{"compound": "O_i point defect near the interface of a-HfO2 on a-InGaZn4O7", "system": "depth 1.6 Å in amorphous HfO2 measured from interface 2, 1 O bonds in the +2 charge state, 1 Hf + 1 In + 2 Zn bonds in the -2 charge state", "method": "TASK", "remark": "one site in one model; a metastable level in HSE06; the defect moves or rebonds away from this site; its depth differs with its charge; the same calculation in HSE06 missed its lab check", "transition level above valence band of amorphous InGaZn4O7 (+1/-2) [eV]": 1.07}